{"formula": "ordered Hf0.5Zr0.5O2", "sg": "P-1", "case": "Ce dopant on a Hf site, ordered alloy", "xc": "r2SCAN", "remark": "this charge state isn't settled", "Bader charge of the Ce atom (defect charge +2) [e]": 2.41}